Simulation summary

According to r2SCAN+rVV10, OsTeZr in F-43m has a cell volume per atom of 20.9 Å³/atom. According to DFT (r2SCAN), the (10-17) surface of Sr2N in R-3m has a work function of 2.31 eV. According to DFT (r2SCAN), the (100) surface of tolovkite (IrSSb) in P2_13 has a VBM depth below vacuum of 5.10 eV. According to r2SCAN+rVV10, AsGe4In4P3Si4 in Cm has an ε(0) of 13.7. At the HSE06+D3 level, BSe in P-3m1 shows a cell volume per atom of 15.6 Å³/atom. According to r2SCAN+U, AlO4V2 in I4_1/amd has a formation enthalpy of -2.77 eV per atom. At the Boltzmann equation in r2SCAN level, Ca6FeN5 in R3c (remark: without scattering by electrons or spins; metallic, and in good metals electrons carry most of the heat; the lattice part leaves out scattering by electrons, so may be too high) shows a lattice thermal conductivity anisotropy ratio κ_max/κ_min at 300 K (BTE, r2SCAN) of 1.02, a 300 K lattice thermal conductivity (LTC) in the lowest-κ direction from r2SCAN Boltzmann transport calculations of 1.57 W m-1 K-1 and an average κ_L at 300 K (BTE, r2SCAN) of 1.58 W m-1 K-1. According to DFT (r2SCAN), C3Mo4N3Ta2 in Imm2 has a net spin moment of 0.00 μB/atom.